Computed values

Task: estimate the r2SCAN meta-GGA result for VTi2HfO8 (P-1) (remark: doubtful: it includes the strain energy of another functional's geometry).
Answer: enthalpy of mixing ΔH_mix from the C2/m end members Ti3VO8 and Hf3VO8 8.080 meV per atom